Calculated properties

We ran LAK on r²SCAN geometries on an O atom (neighbours Ga at 1.83 Å (which has 3 O), In at 2.11 Å (6 O), In at 2.14 Å (4 O); 2.7 Å from the defect) at an O vacancy with one H 3.5 Å away (charge 0; as H on metal; the missing O was bonded to 1 In, 1 Ga and 2 Zn; the metals nearest to the vacant site are In at 1.7 Å, In at 2.2 Å, In at 2.3 Å, Zn at 2.9 Å and Ga at 3.4 Å) in a-In–Ga–Zn–O with cation ratio In:Ga:Zn = 4:2:3 (remark: not checked against measurements; a learned potential made the glass; this form is never the stable one in HSE06) and found that its isotropic ¹⁷O hyperfine coupling is -35.6 MHz, its principal ¹⁷O hyperfine value (smallest in size) is -28.1 MHz, its principal ¹⁷O hyperfine value (middle in size) is -28.3 MHz and its principal ¹⁷O hyperfine value (largest in size) is -50.3 MHz.